We ran HSE06 on r2SCAN geometries on an extra La atom in organosilicate glass (SiCOH) with one methyl group to each Si (charge +2, Fermi level at mid-gap, mean over cells' lowest sites) (remark: not checked against measurements; the glass is a bond-switching model) and found that its solution energy (against a free La atom) is -3.02 eV.
We ran DD-PBE0 on r2SCAN geometries on interstitially incorporated Cu in amorphous ZnSnO3 (charge -1, Fermi level at mid-gap, mean over cells' lowest sites) (remark: not checked against measurements; a learned potential made the glass; charge or spin leaves the guest in some cells; an electronic state is unsure) and found that its solution energy (against a free Cu atom) is -1.29 eV.